Crystal & Symmetry & System & Theory & Remark & Result & experiment \\
\hline
tetragonal BaCaAgAu$_{2}$ & I$\bar{4}$m2, tetragonal & - & PET-OMAD-S (machine-learned potential) & - & formation energy -0.54 eV/atom & - \\
rhombohedral Ba$_{2}$LaTaO$_{6}$ & R$\bar{3}$, rhombohedral & ε$_{biax}$ = -3% in the (0001) plane, all other strains zero & r²SCAN & - & static dielectric constant 39.4 & unstrained Ba(La0.5Ta0.5)O3 (alloy): static permittivity 27.1 (ceramic, at 8.7 GHz) \\
rhombohedral Sr$_{2}$SSe & R3m, rhombohedral & - & WC & - & volume 28.6 Å³/atom & - \\
rhombohedral LiIrTe$_{2}$ & R$\bar{3}$m, rhombohedral & - & HSE & - & bulk modulus 48 GPa & - \\
monoclinic SnSi$_{6}$C & Pm, monoclinic & - & SOGGA & - & volume 18.1 Å³/atom & - \\
monoclinic Y$_{3}$Zn$_{2}$CdIn$_{6}$ & C2/m, monoclinic & - & GGA-PBEsol & - & formation energy -0.44 eV/atom & - \\
InGa5AlAs7 & R3m & - & HSE & - & computed smallest direct gap 1.097 eV & - \\
cubic Ti$_{6}$PtAl & Pm$\bar{3}$, cubic & - & HSE12s & - & lowest optical phonon at the zone centre (negative if imaginary) 125.2 cm⁻¹ & - \\
BeMgSn2Sb4 & I-42m & - & rVV10 & without LO-TO splitting & highest zone-center phonon 438 cm-1 & - \\
PbGe4S2Se3 & R3m & - & r²SCAN & - & volume 23.7 Å³/atom & - \\
trigonal NbMoSeTe$_{3}$ & P3m1, trigonal & (0001) in-plane biaxial strain of +3% & optB86b-vdW & - & density of states within about 0.2 eV of the Fermi level 0.623 states/eV per atom & - \\
hexagonal Ta$_{2}$GeB & P6$_{3}$/mmc, hexagonal & - & SCAN & - & density of states within about 0.2 eV of the Fermi level 0.437 states/eV per atom & - \\
monoclinic InAl$_{2}$As$_{2}$P & Cm, monoclinic & - & PET-OMAD-S (machine-learned potential) & - & volume 23.7 Å³/atom & - \\
orthorhombic PtPdAgIn & Cmm2, orthorhombic & - & HSE & - & computed band gap 0.00 eV & - \\
CaMgSe2 & R3m & - & PET-MAD-S 1.6 (machine-learned potential) & - & shear modulus (Hill average) 34.35 GPa; Young's modulus (Hill average) 85.13 GPa; elastic constant C11 102.5 GPa; elastic constant C12 34.49 GPa; elastic constant C13 20.32 GPa; elastic constant C33 135.6 GPa & - \\
SrMg2AsP & P3m1 & 1 + 1 superlattice & PBEsol+D3 & - & electron effective mass 0.34 m_e & - \\